Calculated properties

- 4H-SiC (space group P63mc), Al on Si's site next to Cl on C's site: r²SCAN lowest total energy found for defects 3.15 Å apart minus that of the nearest pair in the +2 charge state 0.50 eV, lowest total energy found for defects 3.61 Å apart minus that of the nearest pair in the +2 charge state 0.81 eV, lowest total energy found for defects 4.4 Å apart minus that of the nearest pair in the +2 charge state 0.94 eV
- alpha-germanium, pair made of P on a lattice site and Bi on a lattice site: r²SCAN lowest total energy found for defects 4.01 Å apart minus that of the nearest pair in the +2 charge state -0.11 eV, lowest total energy found for defects 4.71 Å apart minus that of the nearest pair in the +2 charge state -0.12 eV, lowest total energy found for defects 5.68 Å apart minus that of the nearest pair in the +2 charge state -0.16 eV